DFT results

hybrid DFT (HSE06) run on wurtzite GaN [P63mc], Ca on Ga's site next to Sc on Ga's site, charge +1, spin 1, about Cs symmetry, nucleus: Ga with 4 N at 1.91 to 1.99 Å, 1.99 Å from the atom with the most spin, mean of 2 alike finished: C_Q(⁶⁹Ga) = 26.1 MHz, EFG asymmetry parameter η = 0.59, Voronoi atomic spin population ρ = -0.005 electrons, l = 0 projected spin population in the atom's PAW sphere = -0.005 electrons, atomic p spin population ρ_p (PAW sphere) = -0.010 electrons, d contribution to the site's PAW-sphere spin magnetisation = 0.008 electrons
DD-PBE0 on HSE06 geometries run on β-gallia, Ge-Ti pair (GeGa–TiGa), charge +1, spin 1/2, on the Ga site with 4 O at a mean 1.84 Å and the Ga site with 6 O at a mean 2.00 Å, about C1 symmetry, nucleus: Ga with 4 O at 1.83 to 1.87 Å, 3.43 Å from the atom with the most spin finished: C_Q(⁶⁹Ga) = 15.2 MHz, Voronoi atomic spin population ρ = 0.001 electrons